Simulation summary

rev-vdW-DF2 gives NH2 adsorbed on Ru(0001) precovered with 2.9 tmm per nm² (1.02 nm² cell, tmm: trimethylenemethane) a Bader charge on the adsorbate (net) of -0.39 e, a ΔΦ_ads of -0.08 eV and a highest harmonic vibrational frequency of the adsorbate of 3387 1/cm.
r2SCAN+rVV10 predicts that AlEt3 adsorbed on Mo(110), with half a layer of O in threefold hollows (2×1) (coverage 0.89 per nm², intact) (remark: at best metastable, as a reacted form is lower in r2SCAN+rVV10) has a Bader charge on the adsorbate (net, positive for electron loss) of 0.27 e and a change in work function on adsorption (ΔΦ) of -0.52 eV.